Computed values

In$_2$YN$_3$(0 1 0) in Immm, film 9.7 angstroms in thickness; MACE-MPA-0 (machine-learned potential); surface energy γ: 0.79 J m⁻²
NiCu5 in C2/m, (010) surface, 7.5 Å film; SevenNet-0 (machine-learned potential); surface energy γ: 1.56 J m⁻²
alpha-chromium metal(1 1 1), film 4.1 angstroms in thickness; DFT-r2SCAN; surface energy γ: 3.57 J m⁻²; vs lab value: Cr (bcc, Im-3m): mean surface energy = 2.2 J/m²
CoAl2 in P-3m1, (11-20) surface, 4.1 Å film; DFT-PBEsol; surface energy γ: 1.76 J m⁻²
In4AlP3Sb2 in R3m, (010) surface, 8.6 Å film; r²SCAN+D4 (remark: doubtful: it includes the strain energy of another functional's geometry); surface energy γ: 0.64 J m⁻²
ditantalum silicide(1 0 1) in I4/mcm, film 7.8 angstroms in thickness; DFT-PBEsol; surface energy γ: 2.84 J m⁻²
AlCu$_2$Co$_2$(0 0 1) in I4/mmm, film 21.9 angstroms in thickness; DFT-PBEsol (remark: doubtful: it includes the strain energy of another functional's geometry); surface energy γ: 2.15 J m⁻²
alpha-PbO2-type stannic oxide(0 0 1), film 10.6 angstroms in thickness; PW91 (remark: doubtful: it includes the strain energy of another functional's geometry); surface energy γ: 1.40 J m⁻²